Simulation summary

L10 NiPd was studied in LDA (VWN) (remark: doubtful: it includes the strain energy of another functional's geometry), where its energy of mixing from Ni and Pd in the Fm-3m structure equals 49.30 meV/atom.